compound; case; theory; remark; d(O–Hf) [Å]; interatomic distance of the O-Si bond (substrate to adsorbate) [Å]; H-to-acceptor distance in the hydrogen bond received from oxygen [Å]
hydroxylated m-HfO2(-111) with terminal and bridging OH coverages of 2.3 and 2.3 nm⁻²; "surface O atom (bonded to Hf, and to Si of the adsorbate; accepting an H bond from O; level with the adsorbate-free surface's top heavy atom) beside the adsorbed product of the step O-Si(OEt)3* + H2O → O-Si(OH)(OEt)2* + EtOH (earlier: Si(OEt)4 binds at O-H and loses OEt as EtOH), surface coverage 0.76 nm⁻²"; r²SCAN+rVV10; the product may have lower forms; 2.04; 1.64; 1.99